Relaxed structures from a DFT study of these cases:
- an As vacancy with added H near the interface of Al2O3 on Ga-terminated GaAs(001)
- an As vacancy near the interface of Al2O3 on Ga-terminated GaAs(001)

They can include metastable forms and reference structures, such as a clean host or a free molecule. Learned potentials proposed many of the starting structures, and made any amorphous part.

A periodic cell (Al56As47Ga56H2O95, net moment 1 μB), relaxed in r2SCAN:
256
Lattice="11.3358 0 0 0 11.3358 0 -0.0466 0.1965 31.2178" pbc="T T T"
Ga 8.633 8.721 0.175
Ga 2.582 8.841 0.219
Ga 8.157 2.768 0.304
Ga 0.105 11.29 0.296
Ga 5.256 0.509 0.437
Ga 5.679 5.471 0.402
Ga 2.937 3.041 0.839
As 9.795 4.34 1.406
As 1.254 7.19 1.478
As 6.996 7.295 1.452
As 4.076 10.122 1.673
As 9.872 10.102 1.733
As 1.335 1.502 1.771
As 6.926 1.481 1.879
As 4.344 4.447 2.094
Ga 8.418 5.802 2.916
Ga 11.207 3.025 3.004
Ga 11.279 8.585 3.05
Ga 5.578 8.669 2.986
Ga 2.66 5.9 3.086
Ga 2.739 0.138 3.21
Ga 8.424 0.085 3.2
Ga 5.705 2.967 3.4
As 9.815 7.187 4.437
As 9.822 1.621 4.495
As 1.287 4.409 4.476
As 4.137 7.307 4.464
As 1.301 10.032 4.53
As 6.959 10.012 4.526
As 4.154 1.546 4.625
As 7.122 4.493 4.581
Ga 11.23 0.164 5.907
Ga 11.227 5.818 5.92
Ga 5.566 5.873 5.897
Ga 8.41 8.603 5.906
Ga 5.577 0.121 5.998
Ga 2.705 3.007 5.953
Ga 8.468 3.025 5.988
Ga 2.75 8.678 5.955
As 7.012 1.585 7.343
As 4.155 4.443 7.312
As 1.316 7.25 7.336
As 9.817 10.065 7.304
As 1.292 1.569 7.355
As 9.852 4.432 7.404
As 6.97 7.257 7.357
As 4.132 10.076 7.406
Ga 8.425 0.15 8.748
Ga 5.565 3.01 8.736
Ga 2.69 0.157 8.813
Ga 11.233 2.98 8.804
Ga 2.748 5.849 8.755
Ga 8.398 5.859 8.784
Ga 5.569 8.674 8.806
Ga 11.243 8.685 8.766
As 4.149 1.588 10.148
As 1.328 4.426 10.147
As 9.817 1.54 10.207
As 6.981 4.426 10.159
As 4.125 7.279 10.207
As 9.814 7.3 10.193
As 7.014 10.101 10.174
As 1.255 10.093 10.266
Ga 2.702 2.979 11.548
Ga 5.593 0.191 11.564
Ga 8.371 2.974 11.567
Ga 5.585 5.87 11.576
Ga 11.251 5.851 11.554
Ga 2.707 8.68 11.68
Ga 8.419 8.732 11.653
Ga 11.158 0.155 11.759
As 4.099 4.442 12.887
As 9.882 4.359 12.906
As 6.931 1.634 13.005
As 7.011 7.284 12.997
As 4.221 10.117 12.999
As 1.35 1.597 13.055
As 1.235 7.242 13.078
As 9.646 10.164 13.266
Ga 8.489 5.798 14.243
Ga 5.398 3.031 14.347
Ga 2.9 0.25 14.429
Ga 2.734 5.76 14.378
Ga 11.293 3.067 14.453
Ga 11.19 8.718 14.546
Ga 5.687 8.78 14.499
Ga 8.109 0.317 14.749
As 6.955 4.474 15.545
As 4.174 7.186 15.68
As 1.539 10.057 15.749
As 9.877 1.721 15.898
As 1.463 4.316 15.946
As 9.851 6.989 15.867
As 4.203 1.651 15.997
Ga 6.418 0.565 16.603
Ga 0.104 0.196 16.982
Ga 5.574 5.775 17.046
Ga 8.293 3.226 17.063
Ga 2.735 8.366 17.192
Ga 0.3 5.961 17.306
Ga 2.412 2.673 17.602
O 5.82 10.583 17.639
O 1.038 7.654 17.843
O 7.108 2.003 17.885
Ga 8.627 6.555 17.904
H 4.867 4.808 18.068
O 6.763 6.902 18.062
O 1.264 1.204 18.198
O 8.886 4.571 18.302
O 10.95 10.412 18.389
O 3.942 8.51 18.592
O 0.075 5.064 18.949
Al 0.094 8.756 18.926
O 9.738 7.605 19.02
O 2.789 3.816 19.053
Al 5.656 10.622 19.299
Al 7.141 2.133 19.649
Al 10.059 3.968 19.646
O 1.646 9.792 19.575
Al 0.89 11.401 19.587
Al 6.144 7.467 19.661
Al 3.255 9.336 19.931
O 8.937 2.335 20.032
O 6.806 0.401 20.132
O 6.412 3.767 20.102
Al 4.346 3.853 20.129
Al 1.424 4.716 20.159
O 6.314 9.196 20.186
O 4.153 10.846 20.254
O 0.253 3.098 20.397
O 5.059 6.224 20.389
O 1.899 6.693 20.378
O 7.614 6.8 20.484
O 4.456 2.226 20.67
Al 9.162 7.651 20.707
O 10.784 11.367 20.748
O 11.177 8.531 20.758
Al 7.365 5.082 20.879
O 1.876 0.872 20.997
O 9.157 4.771 20.989
Al 3.494 6.604 21.11
Al 9.64 1.281 21.237
Al 7.396 10.409 21.24
Al 3.641 0.88 21.285
O 3.117 4.699 21.27
O 3.825 8.419 21.311
O 8.781 9.296 21.264
Al 0.589 7.042 21.537
Al 0.924 2.173 21.736
O 0.412 5.243 21.733
Al 10.411 9.896 21.662
O 8.481 0.324 22.137
O 9.947 6.998 22.224
Al 10.085 5.141 22.499
Al 4.993 9.038 22.503
O 10.692 1.839 22.593
O 6.827 5.113 22.568
O 6.388 10.193 22.748
O 1.966 2.934 22.92
O 3.495 6.507 22.983
O 6.098 7.728 23.037
O 4.014 0.542 23.069
Al 2.876 4.528 23.093
O 6.665 2.029 23.207
O 1.032 7.64 23.161
Al 5.401 6.045 23.289
O 9.029 3.788 23.414
O 10.791 9.83 23.358
Al 7.245 3.691 23.544
O 4.599 4.347 23.501
Al 7.672 0.352 23.743
O 3.72 9.239 23.751
Al 10.654 7.473 23.934
Al 5.231 1.437 24.046
Al 2.612 7.774 23.971
Al 9.866 2.388 24.05
O 10.696 5.698 24.139
Al 7.224 8.74 24.078
O 1.544 0.71 24.272
O 8.269 10.137 24.449
Al 3.037 10.843 24.351
Al 0.396 10.732 24.529
Al 1.56 2.653 24.672
O 8.79 7.758 24.687
O 2.073 4.493 24.766
O 8.739 1.348 24.863
O 5.263 6.202 25.038
O 6.387 0.432 25.119
O 11.149 3 25.052
O 1.731 9.689 25.06
O 4.501 2.518 25.22
O 6.742 4.085 25.172
Al 4.938 4.331 25.271
Al 10.866 4.705 25.526
Al 9.497 9.387 25.488
O 10.994 8.152 25.618
O 6.132 8.899 25.558
O 2.3 7.137 25.665
O 3.986 11.362 25.783
O 10.588 10.797 25.861
Al 5.83 7.277 26.271
Al 1.3 8.476 26.297
Al 5.618 10.475 26.289
Al 7.738 1.139 26.421
O 2.003 2.262 26.41
O 9.344 5.081 26.385
Al 2.274 5.416 26.418
Al 3.676 1.679 26.492
Al 8.936 7.082 26.526
O 3.885 4.664 26.635
Al 7.544 4.539 26.712
O 7.311 6.472 26.758
O 0.543 5.117 26.895
O 7.893 2.758 27.063
O 8.847 8.905 27.072
O 4.654 7.216 27.567
Al 10.501 11.094 27.594
O 6.63 11.46 27.553
O 9.012 0.653 27.834
Al 0.824 2.304 27.786
O 6.08 4.518 27.839
O 2.064 9.04 27.798
O 4.767 9.827 27.766
O 9.875 6.902 28.037
O 0.662 0.565 28.062
O 4.354 1.666 28.098
O 10.617 3.11 28.062
Al 10.31 5.146 28.168
Al 4.484 5.504 28.172
O 2.673 5.644 28.414
Al 3.725 8.505 28.366
Al 8.956 2.642 28.478
O 10.981 9.69 28.517
Al 4.818 11.305 28.699
O 8.585 4.489 28.839
Al 9.617 8.554 28.776
Al 1.414 10.381 28.927
O 1.892 2.925 29.057
Al 7.663 11.442 29.202
O 3.021 11.336 29.259
Al 3.163 1.77 29.448
Al 6.876 4.813 29.359
Al 1.707 4.73 29.546
O 0.029 5.329 29.64
O 8.383 9.826 29.697
O 5.39 5.808 29.783
O 8.22 1.841 29.912
O 5.979 11.443 30.031
O 3.526 8.466 30.055
H 10.715 0.932 30.355
O 9.764 7.751 30.491
O 1.177 10.177 30.705
O 3.992 2.048 30.958
O 6.897 4.279 31.018
O 2.254 4.638 31.139
Ga 10.832 6.304 31.175

A periodic cell (Al56As47Ga56H3O95, charge +4), relaxed in r2SCAN:
257
Lattice="11.3358 0 0 0 11.3358 0 -0.0466 0.1965 31.2178" pbc="T T T"
Ga 8.633 8.709 0.18
Ga 2.587 8.832 0.234
Ga 8.17 2.747 0.305
Ga 0.105 11.275 0.299
Ga 5.27 0.493 0.439
Ga 5.686 5.447 0.422
Ga 2.948 3.023 0.849
As 9.806 4.318 1.408
As 1.266 7.168 1.48
As 7.004 7.274 1.453
As 4.091 10.105 1.679
As 9.88 10.08 1.735
As 1.345 1.479 1.77
As 6.944 1.455 1.88
As 4.357 4.421 2.108
Ga 8.424 5.777 2.887
Ga 11.217 3 2.978
Ga 5.585 8.64 2.964
Ga 11.286 8.559 3.025
Ga 2.666 5.871 3.062
Ga 2.748 0.114 3.19
Ga 8.438 0.057 3.182
Ga 5.721 2.935 3.383
As 9.825 7.156 4.417
As 4.148 7.271 4.448
As 9.838 1.59 4.481
As 1.3 4.375 4.46
As 1.311 10.001 4.509
As 6.976 9.976 4.509
As 4.167 1.516 4.608
As 7.136 4.464 4.562
Ga 5.572 5.83 5.848
Ga 5.597 0.084 5.939
Ga 11.245 0.129 5.861
Ga 2.715 2.972 5.907
Ga 8.481 2.994 5.939
Ga 11.235 5.784 5.867
Ga 2.756 8.642 5.903
Ga 8.421 8.56 5.86
As 1.31 1.529 7.328
As 7.02 1.553 7.305
As 4.166 4.399 7.286
As 1.327 7.208 7.298
As 6.984 7.201 7.325
As 4.155 10.036 7.349
As 9.833 10.023 7.268
As 9.868 4.393 7.367
Ga 2.736 0.117 8.723
Ga 8.445 0.122 8.661
Ga 11.251 2.949 8.734
Ga 5.566 2.956 8.676
Ga 2.75 5.8 8.686
Ga 8.414 5.802 8.719
Ga 5.569 8.619 8.714
Ga 11.246 8.628 8.691
As 4.156 1.54 10.13
As 1.338 4.385 10.108
As 6.991 4.361 10.121
As 7.02 10.057 10.084
As 9.83 1.503 10.152
As 4.137 7.23 10.15
As 9.828 7.233 10.151
As 1.314 10.031 10.171
Ga 5.609 0.103 11.459
Ga 2.707 2.948 11.49
Ga 8.402 2.934 11.505
Ga 5.586 5.81 11.478
Ga 11.261 5.79 11.5
Ga 8.407 8.688 11.506
Ga 11.268 0.134 11.575
Ga 2.683 8.584 11.588
As 4.103 4.416 12.844
As 9.872 4.318 12.886
As 7.066 7.208 12.93
As 4.2 10.073 12.94
As 1.33 1.581 13.013
As 6.901 1.55 12.986
As 9.822 10.039 13.044
As 1.248 7.161 13.056
Ga 5.296 8.295 14.116
Ga 8.659 0.46 14.198
Ga 2.814 0.166 14.336
Ga 5.463 3.074 14.272
Ga 8.547 5.772 14.258
Ga 11.238 3.016 14.427
Ga 2.688 5.655 14.364
Ga 11.219 8.626 14.504
As 6.964 4.479 15.541
As 1.469 10.06 15.706
As 3.873 1.907 15.831
As 4.08 7.076 15.794
As 9.821 7.027 15.889
As 9.793 1.653 15.98
As 1.327 4.314 15.966
Ga 0.073 0.147 17.026
Ga 5.742 1.294 17.021
Ga 8.268 3.283 17.116
Ga 5.604 5.717 17.106
Ga 2.645 8.472 17.168
H 5.084 10.252 17.244
Ga 0.257 6.014 17.36
O 5.763 10.839 17.625
Ga 2.167 2.808 17.749
O 1.043 7.691 17.87
O 6.971 2.16 18.022
H 4.896 4.68 18.043
Ga 8.64 6.564 17.959
O 6.768 6.875 18.075
O 1.199 1.222 18.207
O 8.93 4.575 18.301
O 3.958 8.923 18.399
O 10.925 10.391 18.407
O 0.093 5.088 18.97
O 9.758 7.588 19.049
Al 0.092 8.77 18.987
O 2.77 3.915 19.094
Al 5.65 10.611 19.388
O 1.638 9.822 19.609
Al 10.087 3.978 19.695
Al 6.195 7.42 19.709
Al 0.905 11.443 19.654
Al 7.062 2.195 19.845
Al 3.266 9.406 19.928
O 6.396 9.178 20.044
O 6.827 0.398 20.081
O 8.898 2.36 20.056
O 6.449 3.867 20.193
Al 4.408 3.986 20.17
Al 1.442 4.784 20.221
O 4.993 6.193 20.26
O 4.159 10.916 20.262
O 0.257 3.106 20.396
O 1.923 6.748 20.412
O 4.559 2.262 20.496
O 7.645 6.801 20.523
Al 9.206 7.661 20.758
O 11.17 8.543 20.788
O 10.799 11.397 20.758
O 1.924 0.959 20.968
O 9.207 4.792 21.021
Al 7.443 5.105 20.998
Al 3.517 6.638 21.158
O 3.967 8.44 21.212
Al 7.44 10.428 21.24
Al 3.694 0.989 21.288
Al 9.654 1.316 21.255
O 3.142 4.732 21.323
O 8.801 9.309 21.254
Al 0.602 7.07 21.591
O 0.436 5.264 21.741
Al 10.413 9.932 21.699
Al 0.933 2.206 21.77
O 8.495 0.337 22.123
O 9.973 6.999 22.267
Al 5.024 9.078 22.54
O 10.699 1.875 22.596
Al 10.122 5.137 22.557
O 6.85 5.162 22.643
O 6.328 10.302 22.627
O 1.99 2.955 22.936
O 3.547 6.593 23.002
O 4.021 0.639 23.051
O 6.135 7.766 23.061
O 6.668 2.063 23.202
Al 2.894 4.543 23.158
O 1.051 7.656 23.194
O 9.042 3.793 23.43
Al 5.414 6.082 23.381
O 10.822 9.876 23.366
Al 7.259 3.708 23.605
O 4.615 4.396 23.552
Al 7.674 0.307 23.741
O 3.707 9.296 23.7
Al 10.688 7.45 23.996
Al 2.618 7.835 24.029
Al 5.258 1.446 24.085
Al 9.869 2.382 24.079
O 10.749 5.681 24.167
Al 7.282 8.607 24.203
O 1.55 0.723 24.267
Al 3.043 10.893 24.344
O 8.276 10.061 24.395
Al 0.417 10.738 24.565
Al 1.571 2.664 24.704
O 8.819 7.692 24.743
O 8.748 1.306 24.85
O 2.076 4.507 24.793
O 6.411 0.404 25.102
O 11.157 2.996 25.067
O 5.292 6.234 25.108
O 1.766 9.691 25.074
O 6.766 4.112 25.217
O 4.543 2.538 25.254
Al 4.969 4.344 25.337
Al 9.517 9.383 25.52
Al 10.879 4.693 25.568
O 11.022 8.181 25.63
O 6.151 8.879 25.606
O 2.314 7.154 25.696
O 4.016 11.389 25.759
O 10.59 10.804 25.879
Al 1.318 8.495 26.34
Al 5.63 10.475 26.307
Al 7.763 1.124 26.435
O 2.02 2.263 26.425
O 9.356 5.093 26.401
Al 5.845 7.279 26.373
Al 3.699 1.694 26.514
Al 2.279 5.432 26.468
Al 8.946 7.06 26.585
O 3.882 4.673 26.665
Al 7.568 4.533 26.776
O 7.323 6.469 26.841
O 0.554 5.117 26.925
O 7.921 2.745 27.056
O 8.856 8.893 27.086
O 6.653 11.447 27.546
O 4.651 7.208 27.63
Al 10.52 11.1 27.62
O 9.027 0.649 27.849
Al 0.841 2.305 27.811
O 2.078 9.047 27.834
O 4.759 9.831 27.767
O 6.069 4.494 27.86
O 0.683 0.565 28.079
O 4.363 1.648 28.119
O 10.629 3.11 28.074
O 9.911 6.902 28.069
Al 10.327 5.139 28.198
Al 4.476 5.49 28.218
O 2.666 5.643 28.446
Al 3.732 8.508 28.404
Al 8.97 2.626 28.484
O 10.995 9.688 28.528
Al 4.809 11.29 28.726
O 8.573 4.481 28.82
Al 9.636 8.553 28.802
Al 1.424 10.383 28.955
O 1.908 2.923 29.082
Al 7.672 11.429 29.211
O 3.028 11.329 29.298
Al 6.869 4.791 29.38
Al 3.174 1.764 29.472
Al 1.712 4.721 29.582
O 0.031 5.307 29.674
O 8.397 9.815 29.709
O 5.384 5.776 29.814
O 8.228 1.833 29.919
O 5.99 11.427 30.037
O 3.556 8.468 30.093
H 10.711 0.921 30.365
O 9.776 7.744 30.515
O 1.178 10.16 30.728
O 4.012 2.039 30.979
O 6.92 4.271 31.042
O 2.256 4.632 31.178
Ga 10.836 6.296 31.188

A periodic cell (Al56As47Ga56H3O95, charge +4), relaxed in r2SCAN:
257
Lattice="11.3358 0 0 0 11.3358 0 -0.0466 0.1965 31.2178" pbc="T T T"
Ga 8.639 8.719 0.184
Ga 8.186 2.748 0.285
Ga 2.586 8.838 0.252
Ga 0.108 11.284 0.308
Ga 5.284 0.502 0.442
Ga 5.704 5.436 0.401
Ga 2.962 3.03 0.853
As 9.812 4.322 1.407
As 7.007 7.277 1.441
As 1.268 7.17 1.485
As 4.101 10.116 1.68
As 9.886 10.087 1.742
As 1.356 1.488 1.773
As 6.959 1.47 1.874
As 4.374 4.433 2.102
Ga 8.43 5.787 2.884
Ga 11.228 3.012 2.979
Ga 5.594 8.648 2.961
Ga 11.294 8.567 3.031
Ga 2.68 5.882 3.06
Ga 2.76 0.125 3.194
Ga 8.447 0.071 3.184
Ga 5.735 2.948 3.381
As 9.83 7.167 4.418
As 4.157 7.285 4.448
As 9.848 1.605 4.482
As 1.311 4.389 4.458
As 1.32 10.013 4.512
As 6.982 9.99 4.506
As 4.178 1.532 4.608
As 7.146 4.479 4.564
Ga 5.582 5.847 5.85
Ga 5.608 0.102 5.939
Ga 11.256 0.146 5.862
Ga 2.726 2.99 5.909
Ga 8.492 3.011 5.941
Ga 11.246 5.799 5.866
Ga 8.429 8.579 5.861
Ga 2.768 8.656 5.907
As 1.319 1.549 7.329
As 7.03 1.573 7.307
As 4.174 4.42 7.288
As 1.336 7.224 7.301
As 6.991 7.222 7.325
As 9.84 10.045 7.269
As 9.878 4.411 7.368
As 4.168 10.057 7.352
Ga 2.746 0.139 8.724
Ga 8.457 0.148 8.667
Ga 5.576 2.979 8.677
Ga 11.261 2.969 8.738
Ga 2.759 5.82 8.693
Ga 8.423 5.824 8.715
Ga 5.584 8.645 8.719
Ga 11.256 8.651 8.689
As 4.166 1.565 10.129
As 1.347 4.401 10.116
As 7 4.389 10.12
As 9.835 7.259 10.145
As 7.038 10.083 10.093
As 9.84 1.529 10.163
As 4.143 7.263 10.152
As 1.319 10.057 10.169
Ga 5.618 0.13 11.46
Ga 2.71 2.956 11.501
Ga 8.407 2.964 11.511
Ga 5.596 5.844 11.471
Ga 11.264 5.817 11.492
Ga 8.437 8.722 11.516
Ga 11.283 0.159 11.586
Ga 2.691 8.623 11.592
As 4.112 4.449 12.823
As 9.882 4.352 12.889
As 7.076 7.251 12.926
As 4.191 10.125 12.944
As 1.35 1.577 13.037
As 6.911 1.576 12.987
As 1.241 7.195 13.049
As 9.855 10.06 13.075
Ga 5.309 8.365 14.1
Ga 8.674 0.489 14.2
Ga 8.566 5.828 14.249
Ga 5.456 3.101 14.255
Ga 2.68 5.681 14.327
Ga 2.849 0.201 14.415
Ga 11.255 3.035 14.415
Ga 11.289 8.679 14.551
As 6.978 4.516 15.49
As 4.047 7.142 15.745
As 3.936 1.948 15.835
As 1.567 10.04 15.815
As 1.356 4.331 15.935
As 9.813 7.066 15.925
As 9.82 1.681 15.972
Ga 0.088 0.152 17.028
Ga 5.47 5.657 16.959
Ga 5.707 1.129 17.082
Ga 8.217 3.269 17.062
Ga 0.261 5.963 17.349
Ga 2.728 8.425 17.364
H 6.561 7.83 17.463
Ga 2.219 2.776 17.678
O 5.494 10.828 17.656
O 6.984 2.149 17.963
H 4.856 4.662 17.966
Ga 8.681 6.522 17.999
O 6.615 7.031 18.014
O 1.06 7.595 17.97
O 1.19 1.243 18.22
O 8.812 4.591 18.294
O 10.906 10.369 18.377
O 4.047 8.442 18.695
O 0.053 4.896 18.89
Al 0.121 8.793 18.985
O 2.7 3.874 19.099
O 9.715 7.515 19.148
O 1.746 9.817 19.419
Al 5.529 10.626 19.351
Al 0.954 11.404 19.634
Al 9.97 3.969 19.682
Al 7.102 2.181 19.77
Al 5.804 7.588 19.825
O 6.501 9.285 19.915
O 8.931 2.377 20.027
O 6.7 0.474 20.102
Al 3.189 9.064 20.132
O 6.419 3.777 20.174
Al 4.328 4.002 20.189
Al 1.305 4.497 20.218
O 4.877 5.887 20.218
O 4.099 10.687 20.439
O 7.383 6.831 20.457
O 4.357 2.293 20.589
O 0.187 3.082 20.57
O 2.232 7.53 20.701
O 10.806 11.412 20.709
Al 8.985 7.627 20.785
O 11.209 8.663 20.771
O 9.103 4.894 20.949
Al 7.286 5.123 20.935
O 1.904 0.863 21.016
Al 7.404 10.449 21.133
Al 9.676 1.322 21.242
O 4.572 8.186 21.16
O 8.762 9.313 21.222
Al 3.682 0.886 21.31
O 2.895 4.809 21.336
Al 3.578 6.557 21.253
O 0.378 5.529 21.46
Al 0.685 7.284 21.554
Al 10.348 9.965 21.675
Al 0.923 2.066 21.864
O 8.508 0.32 22.063
O 9.833 7.076 22.291
Al 10.088 5.241 22.444
O 6.791 5.151 22.618
Al 5.174 9.057 22.598
O 6.397 10.33 22.625
O 10.689 1.76 22.655
O 1.94 2.952 22.963
O 4.029 0.638 23.084
O 3.583 6.606 23.064
O 6.674 2.059 23.182
Al 2.849 4.527 23.2
O 1.017 7.655 23.232
O 6.225 7.744 23.205
O 9.051 3.784 23.33
O 10.815 9.89 23.336
Al 5.426 6.075 23.458
O 3.694 9.299 23.546
Al 7.27 3.7 23.556
O 4.568 4.391 23.577
Al 7.671 0.237 23.691
Al 10.657 7.439 23.984
Al 2.599 7.869 24.031
Al 5.285 1.449 24.075
Al 9.84 2.383 24.067
O 10.771 5.653 24.068
O 1.558 0.707 24.25
Al 7.348 8.563 24.316
Al 3.07 10.89 24.308
O 8.311 10.032 24.433
Al 0.43 10.716 24.532
Al 1.535 2.645 24.726
O 8.734 1.277 24.813
O 2.015 4.506 24.81
O 8.855 7.654 24.805
O 1.805 9.652 25.016
O 6.412 0.372 25.083
O 11.125 2.987 25.071
O 6.79 4.115 25.178
O 5.297 6.194 25.178
O 4.577 2.51 25.28
Al 4.983 4.312 25.37
Al 10.9 4.709 25.513
O 11.049 8.178 25.623
Al 9.565 9.376 25.556
O 2.333 7.156 25.699
O 6.164 8.866 25.663
O 4.006 11.346 25.767
O 10.648 10.789 25.889
Al 1.338 8.497 26.334
Al 5.635 10.473 26.326
Al 7.769 1.105 26.396
O 2.017 2.237 26.424
O 9.373 5.108 26.358
Al 5.852 7.263 26.421
Al 3.698 1.658 26.511
Al 2.267 5.437 26.476
Al 8.963 7.045 26.614
O 3.848 4.639 26.666
Al 7.59 4.523 26.752
O 0.537 5.134 26.907
O 7.338 6.466 26.877
O 7.935 2.731 27.013
O 8.882 8.888 27.109
O 6.672 11.444 27.536
Al 10.54 11.098 27.627
O 4.639 7.195 27.653
O 9.045 0.648 27.831
Al 0.847 2.299 27.82
O 6.059 4.477 27.812
O 2.087 9.062 27.825
O 4.771 9.824 27.793
O 0.696 0.564 28.102
O 4.356 1.627 28.119
O 10.639 3.109 28.068
O 9.93 6.891 28.086
Al 10.347 5.126 28.176
Al 4.454 5.467 28.208
Al 8.976 2.611 28.449
O 2.647 5.643 28.44
Al 3.73 8.505 28.416
O 11.009 9.687 28.542
O 8.562 4.47 28.76
Al 9.654 8.549 28.817
Al 4.8 11.279 28.751
Al 1.429 10.38 28.973
O 1.915 2.924 29.084
Al 7.679 11.429 29.198
Al 6.862 4.769 29.338
O 3.031 11.325 29.328
Al 3.178 1.763 29.479
Al 1.711 4.718 29.59
O 0.027 5.29 29.674
O 8.408 9.821 29.712
O 5.37 5.732 29.794
O 8.234 1.836 29.896
O 6.001 11.43 30.038
O 3.538 8.466 30.1
H 10.714 0.932 30.375
O 9.786 7.749 30.525
O 1.176 10.162 30.744
O 4.026 2.049 30.978
O 6.946 4.277 31.01
O 2.264 4.637 31.18
Ga 10.84 6.292 31.186
